Computed values

crystal  symmetry  system  functional  remark  formation energy E<sub>f</sub> [eV]
In<sub>4</sub>RuY<sub>5</sub>  P4/mmm  v<sub>Ru</sub><sup>0</sup>, 40-atom cell, from the pure elements  DFT-PBEsol  -  0.9
Al<sub>6</sub>CrHf  P4/mmm  v<sub>Cr</sub><sup>0</sup>, 32-atom cell, from the pure elements  DFT-r2SCAN  -  1.6
CuC4N2H4Cl2  -  neutral Cl vacancy in a sheet, 26-atom cell, from the pure elements  WC  doubtful: it includes the strain energy of another functional's geometry  0.9
Bi<sub>3</sub>Pd<sub>12</sub>Zr  P4/mmm  v<sub>Bi</sub><sup>0</sup> (site 2 of 2), 32-atom cell, from the pure elements  DFT-PBEsol  -  1.8
Pt<sub>6</sub>SbZn  P4/mmm  v<sub>Pt</sub><sup>0</sup> (next to 8 Pt and 4 Zn), 32-atom cell, from the pure elements  DFT-PBEsol  -  1.6
Au<sub>5</sub>Ca<sub>6</sub>Cu  C2/m  Cu<sub>Au</sub><sup>0</sup> (site 3 of 3), 36-atom cell, from the pure elements  DFT-HSE06  doubtful: it includes the strain energy of another functional's geometry  1.3
Cd<sub>5</sub>S<sub>2</sub>Se<sub>2</sub>Te  P1  Te<sub>Se</sub><sup>0</sup> (site 2 of 2), 30-atom cell, from the pure elements  r2SCAN+SOC  doubtful: it includes the strain energy of another functional's geometry  0.5
CaCu<sub>2</sub>Zr  P4/mmm  Ca<sub>Zr</sub><sup>0</sup>, 32-atom cell, from the pure elements  DFT-HSE06  doubtful: it includes the strain energy of another functional's geometry  0.2
Si<sub>5</sub>Sr<sub>3</sub>  P31m  H<sub>i</sub><sup>0</sup>, 24-atom cell, from the pure elements  DFT-PBEsol  -  0.0
ordered Ga<sub>0.875</sub>Al<sub>0.125</sub>P  R3m  v<sub>P</sub><sup>0</sup> (site 1 of 8), 48-atom cell, from the pure elements  DFT (LDA)  doubtful: it includes the strain energy of another functional's geometry  3.6
MgMoPt6  P4/mmm  neutral Mg-on-Pt antisite (next to 4 Mo and 8 Pt), 32-atom cell, from the pure elements  DFT-r2SCAN  -  -0.4
PbSe<sub>2</sub>Sn  P-1  Pb<sub>Sn</sub><sup>0</sup> (site 1 of 2), 24-atom cell, from the pure elements  DFT-HSE06  doubtful: it includes the strain energy of another functional's geometry  -0.4
Rh3Cu5  R-3m  neutral Rh-on-Cu antisite (site 2 of 3), 32-atom cell, Cu-rich  SevenNet-l3i5 (machine-learned potential)  -  0.0
ordered W<sub>2.5</sub>Mo<sub>0.5</sub>Al  P-4m2  v<sub>Al</sub><sup>0</sup>, 32-atom cell, from the pure elements  DFT-PBEsol  -  3.8
B<sub>2</sub>Ir<sub>3</sub>  Fdd2  Ir<sub>B</sub><sup>0</sup>, 30-atom cell, Ir-rich  r2SCAN+SOC  doubtful: it includes the strain energy of another functional's geometry  4.3
Cu<sub>7</sub>Zn  Fm-3m  v<sub>Cu</sub><sup>0</sup> (next to 12 Cu), 32-atom cell, Cu-rich  DFT-PBEsol  -  1.2